Computed values

orthorhombic IrCo2RuSi4 [Pmmm, No. 47], 10 GPa / PBEsol / mean density of states in a window of roughly ±0.2 eV centred on E_F: 0.508 states/eV per atom
tetragonal ordered In0.5Ga0.5Bi [P-4m2, No. 115] / LAK / mean density of states in a window of roughly ±0.2 eV centred on E_F: 0.102 states/eV per atom
Ta3Ir4Co [P4/mmm] / r2SCAN / mean density of states in a window of roughly ±0.2 eV centred on E_F: 0.786 states/eV per atom / spin polarisation near the Fermi level: -15.80 % / largest atomic spin magnetic moment: 2.239 μ_B
cubic CoCuAl [F-43m, No. 216] / rSCAN / mean density of states in a window of roughly ±0.2 eV centred on E_F: 0.841 states/eV per atom / average v_F: 3.051 10⁵ m/s